- amorphous SiO2, one CH4 molecule, at one cell's bottleneck, in a ring of 7 Si and 7 O atoms, centred 2.26 Å from the nearest atom of the undisturbed glass, closest contact H to O 2.13 Å, at the transition state: r2SCAN+rVV10 (remark: a learned potential made the glass) net molecular charge (Bader) 0.00 e, bond length (maximum over the molecule's bonds) 1.087 Å, greatest distance moved by any atom of the glass 0.41 Å, glass deformation energy E_def 0.56 eV